Within PBE, Al2BaSi2 in Pnma, no. 62 is found to have a longest distance from Si to its first shell of neighbours of 2.575 Å.
Within PBEsol, Ir2TiHfSi4 in Pm, no. 6 (biaxial ε_∥ = -2%, (001) plane) is found to have a longest distance from Si to its first shell of neighbours of 2.780 Å and a strain normal to the (001) plane of 2.462 %.
HfY2SiO7 in Cm, no. 8 (uniaxially strained by -0.5% along [001]) was studied in LDA, where its longest distance from Si to its first shell of neighbours equals 1.668 Å and its mean transverse strain equals 0.160 %.
Within r2SCAN, SnGeSi in Pmm2, no. 25 (uniaxially strained by -1.5% along [001]) is found to have a longest distance from Si to its first shell of neighbours of 2.581 Å and a mean transverse strain of 0.442 %.
Within PBE, MnP-type platinum silicide (biaxial ε_∥ = +2%, (001) plane) is found to have a longest distance from Si to its first shell of neighbours of 2.940 Å and a strain normal to the (001) plane of -1.777 %.
Within r2SCAN, SnGeSi2O8 in C2, no. 5 (biaxial ε_∥ = +2%, (010) plane) is found to have a longest distance from Si to its first shell of neighbours of 1.627 Å and a strain normal to the (010) plane of -0.647 %.
Within PBEsol, HfTi3Si4 in Pm (+1.2% uniaxial strain along [001]) is found to have a longest distance from Si to its first shell of neighbours of 2.845 Å and a mean transverse strain of -0.325 %.
Within PBE, SiGe in Pnma, no. 62 (uniaxially strained by +2% along [010]) is found to have a longest distance from Si to its first shell of neighbours of 2.444 Å and a mean transverse strain of -0.345 %.